Computed values

According to r2SCAN, Ba2SrRuSb2O6 (P-3m1) (remark: doubtful: the cell and its end members may not have kept one structure) has an alloy formation enthalpy from the P-3m1 parent compounds Ba3RuSb2O6 and Sr3RuSb2O6 of -4.648 meV/atom. At the BLYP level, BaSr2RuSb2O6 (P3m1) (remark: doubtful: it includes the strain energy of another functional's geometry) shows an alloy formation enthalpy from the P-3m1 parent compounds Ba3RuSb2O6 and Sr3RuSb2O6 of 2.111 meV/atom.